Calculated properties

| Crystal | Symmetry | System | Method | Voronoi atomic spin population ρ [electrons] |
|---|---|---|---|---|
| monoclinic hafnium oxide | No. 14 | Vac_O-C_O, charge -1, spin 1/2, on the O site with 4 Hf at a mean 2.20 Å and the O site with 3 Hf at a mean 2.08 Å, about C1 symmetry, nucleus: Hf with 6 O at 2.09 to 2.29 Å and 1 C at 2.17 Å, 6.12 Å from the atom with the most spin | PBEsol on HSE06 geometries | 0.016 |